First-principles data

HSE06@PBE gives orthorhombic ordered SnS1.5Se0.5 in Ima2 a theoretical minimum vertical band gap of 1.528 eV.